Calculated properties

We ran r²SCAN on VWSn<sub>2</sub> in C2/m, #12 and found that its calculated density is 9.34 g/cm³, its decomposition energy (negative if stable) is 57 meV atom⁻¹, its cohesive energy E<sub>c</sub> is 4.81 eV per atom and its DOS(E<sub>F</sub>) is 0.32 per eV per atom.

We ran HSE on Rh(NO<sub>3</sub>)<sub>3</sub> in R-3c, #167 (wavelength: 589) and found that its refractive index n at 589 nm from the HSE06 band structure is 1.72 and its birefringence at 589 nm from the HSE06 band structure is 0.252.

We ran HSE on Ruddlesden-Popper Sr<sub>2</sub>TiO<sub>4</sub> in I4/mmm, #139 and found that its computed minimum direct band gap is 3.71 eV.

When a Ba<sub>4</sub>Au<sub>2</sub>BiSb(101) slab in P4/mmm, #123 is calculated with r2SCAN+rVV10, the ionisation energy is 3.08 eV.

When the (116) surface of Ti7Mn8Sn5 in I-4m2 is calculated with r²SCAN, the specific surface energy is 1.50 J m-2.

When Fe3O5 in P21/c is calculated with r2SCAN+U, the magnetization M is 0.00 Bohr magnetons per atom.

When a Ti<sub>5</sub>MnSb<sub>3</sub>(11-20) slab in P6<sub>3</sub>/mcm, #193 is calculated with r²SCAN, the specific surface energy is 1.30 J m-2.

We ran r²SCAN on CmCr2Si2C in P4/mmm and found that its calculated density is 8.20 g/cm³, its decomposition energy (negative if stable) is 4 meV atom⁻¹, its cohesive energy E<sub>c</sub> is 5.02 eV per atom and its DOS(E<sub>F</sub>) is 0.32 per eV per atom.

When Na<sub>4</sub>NbO<sub>5</sub> in P-1, #2 is calculated with r²SCAN, the V/N is 12.5 Å³ per atom.

When La<sub>3</sub>Al<sub>7</sub> in Cmcm, #63 is calculated with r²SCAN, the compression modulus is 65 GPa.

We ran r²SCAN on Cu<sub>2</sub>PtZrO<sub>5</sub> in C2, #5 and found that its heat of formation is -1.49 eV per atom.

We ran r²SCAN on Cu<sub>3</sub>Fe<sub>3</sub>Se<sub>8</sub> in R-3m, #166 (remark: the magnetic order is undecided) and found that its magnetization M is 0.20 Bohr magnetons per atom.

When Lu<sub>2</sub>NiO<sub>4</sub> in P2<sub>1</sub>/c, #14 is calculated with r2SCAN+U, the heat of formation is -3.08 eV per atom.

When PtSnIrS<sub>5</sub> in P-1, #2 is calculated with r2SCAN+rVV10, the computed minimum direct band gap is 0.61 eV.

When FeBSe<sub>3</sub> in R-3, #148 is calculated with r2SCAN+rVV10, the computed minimum direct band gap is 0.52 eV.

We ran r2SCAN+rVV10 on ZrZnBi<sub>2</sub> in C2/m, #12 and found that its computed E<sub>gap</sub> is 0.00 eV.

When K<sub>2</sub>NiC<sub>25</sub>N(PF<sub>6</sub>)F<sub>4</sub> in P1, #1 is calculated with r2SCAN+rVV10, the magnetization M is 0.00 Bohr magnetons per atom.

When a KNdF<sub>4</sub>(111) slab in Pnma, #62 is calculated with r²SCAN, the specific surface energy is 0.60 J m-2.

When a LuBi<sub>2</sub>Pa<sub>3</sub>O<sub>12</sub>(010) slab in C2/m, #12 is calculated with r²SCAN, the specific surface energy is 0.90 J m-2.

We ran r²SCAN on CaC<sub>2</sub> in P4<sub>2</sub>/mnm, #136 and found that its heat of formation is -0.09 eV per atom. In the lab, CaC2 (C11, I4/mmm) shows a formation enthalpy of -59.8 kJ/mol (298 K).

When Cu<sub>5</sub>AlO<sub>4</sub> in C2, #5 is calculated with r²SCAN, the magnetization M is 0.00 Bohr magnetons per atom.

We ran r²SCAN on Mn<sub>3</sub>Ni<sub>2</sub>N in P4<sub>1</sub>32, #213 and found that its shear modulus is 86 GPa and its Young's modulus is 217 GPa.

We ran derived from VASP (r2SCAN) and from the RPA on formation and cohesion (on r2SCAN's orbitals) on monoclinic CuF<sub>2</sub> and found that its shift in formation energy E<sub>f</sub> on going from DFT to RPA is 0.09 eV per atom.

When Cu<sub>2</sub>O in Pn-3m, #224 is calculated with r²SCAN, the calculated density is 6.21 g/cm³ and the cohesive energy E<sub>c</sub> is 4.03 eV per atom. As measured, it has a density of 6106 kg/m³, or 6.106 g/cm³ (cuprite) and a cohesive energy of 3.77 eV per atom (heats of formation).